Calculated properties

PET-MAD-S 1.6 (machine-learned potential) predicts that W4MoC5 (Cm) has a cell volume per atom of 10.5 Å³ per atom. MACE-MPA-0 (machine-learned potential) gives monoclinic MgZn3Se4 (Cm) a G_VRH of 21.65 GPa, a Young's modulus E in the Hill approximation of 57.13 GPa, a Poisson's ratio νH in the Hill approximation of 0.319, a polycrystalline P-wave velocity of 4.249 km s⁻¹, a S-wave velocity of the polycrystalline material of 2.189 km s⁻¹ and a ΘD (elastic) of 250.8 K. PET-OMat-S (machine-learned potential) predicts that IrNiGe2 (Pmn21) (+0.5% biaxial strain in the (001) plane) has a cell volume per atom of 15.1 Å³ per atom. DFT (PBE) gives trigonal ZrMoN2 (P-3m1) a density of states within about 0.2 eV of the Fermi energy of 0.333 states/eV per atom and an average vF of 3.487 10⁵ m/s. DFT-LDA gives a sheet of Ti4S4Te3Se a work function of 5.01 eV. PET-OMat-S (machine-learned potential) gives rhombohedral PdCo (R-3m) (remark: not the ground state) a cell volume per atom of 13.4 Å³ per atom. DFT (PBEsol) predicts that Cs-I has a density of states within about 0.2 eV of the Fermi energy of 1.266 states/eV per atom and an average vF of 5.360 10⁵ m/s. vdW-DF-cx gives AgRu3Si2 (P6/mmm) a spin polarization near EF of -8.69 % and a maximum spin magnetic moment on a single atom of 0.472 Bohr magnetons.